| Formula | Space group | Functional | Formation energy [eV per atom] |
|---|---|---|---|
| Ba1 H1 K1 O2 | Cmcm | r²SCAN+rVV10 | -2.00 |
| Ag2 Ge1 S4 Sr1 | Ama2 | HSE06+D3 | -0.89 |
| O6 Ra2 Te1 Zn1 | Fm-3m | HSE06 hybrid DFT | -1.92 |
| Al2 Cu2 Sr1 | I4/mmm | r2SCAN meta-GGA | -0.24 |